When the (310) surface of Ra3SrTi4O12 (space group I4mm) is calculated with band alignment in G0W0 (on r²SCAN's bands) (remark: the crystal distorts in a learned potential), the G0W0 ionization potential is 6.41 eV and the electron affinity χ at the G_0W_0 level is 2.83 eV. We ran band alignment in G0W0 (on r²SCAN's bands) on a (110)-oriented surface of zinc-blende BeTe and found that its G0W0 ionization potential is 6.40 eV and its G0W0 electron affinity of the most stable surface is 3.16 eV. We ran band alignment in G0W0 (on r²SCAN's bands) on a (311̄)-oriented surface of BiO₂ (space group C2/c) (against: water) (remark: a learned potential puts a cut that couldn't be used 0.19 J/m² lower) and found that its G0W0 ionization potential is 8.08 eV, its electron affinity χ at the G_0W_0 level is 5.57 eV, its CBM energy above the H⁺/H₂ redox level at pH 7 (G₀W₀) is -1.54 eV, its depth of the G₀W₀ valence band maximum below the water oxidation level at pH 7 is 2.83 eV and its limiting overpotential available for photocatalytic splitting of neutral water from G_0W_0 band edges is -1.54 eV. When a (001)-oriented surface of Bi₃O₂S₃ (space group I4/mmm) is calculated with band alignment in G0W0 (on r²SCAN's bands), the G0W0 ionization potential is 5.41 eV, the electron affinity χ at the G_0W_0 level is 4.45 eV, the CBM energy above the H⁺/H₂ redox level at pH 7 (G₀W₀) is -0.42 eV, the depth of the G₀W₀ valence band maximum below the water oxidation level at pH 7 is 0.15 eV and the lower of the G0W0 driving forces for HER and OER on the most stable facet at pH 7 is -0.42 eV. We ran band alignment in G0W0 (on r²SCAN's bands) on a (110)-oriented surface of AcLiS₂ (space group P2₁/c) (remark: about 0.4 eV more on a face of like energy) and found that its G0W0 ionization potential is 5.81 eV and its G0W0 electron affinity of the most stable surface is 2.16 eV. We ran band alignment in G0W0 (on r²SCAN's bands) on a (100)-oriented surface of ZnCdSe₂ (space group P4̄m2) and found that its G0W0 ionization potential is 6.76 eV and its G0W0 electron affinity of the most stable surface is 4.64 eV. When the (001) surface of SmCrO4Br (space group C2/m) is calculated with band alignment in G0W0 (on r²SCAN's bands) (remark: 4f levels left out), the G0W0 ionization potential is 8.04 eV. We ran band alignment in G0W0 (on r²SCAN's bands) on the (100) surface of MgZnTe2 (space group P-4m2) (remark: from the mean of two faces 0.3 eV apart) and found that its G0W0 ionization potential is 6.68 eV and its G0W0 electron affinity of the most stable surface is 3.57 eV.